Calculated properties

1. formation of Zr(SiCl2F)F3 from ZrF4 and SiCl2 via gas-phase insertion: PW6B95-D3(BJ) on a saddle from the learned potential OrbMol-v2 (remark: not checked against measurements; DFT didn't confirm this saddle) electronic energy of the transition structure in step 2 of the 2-step singlet mechanism referenced to the isolated reactants -44.6 kJ/mol
2. a-InGaZnO4 cooled at a rate of 270 × 10¹² K/s, Ga atom (bonded to 3 O; to 4 O without the defect; 1.80 Å from the defect) at an O vacancy (charge 0; the missing O was bonded to 2 Ga and 1 Zn; nearest metals Zn at 1.6 Å, Ga at 1.8 Å, Ga at 1.8 Å, Zn at 3.2 Å and In at 3.4 Å): HSE06 on r2SCAN geometries (remark: such values missed their lab check; a learned potential made the glass) quadrupole interaction constant C_Q of the ⁷¹Ga nucleus 15.8 MHz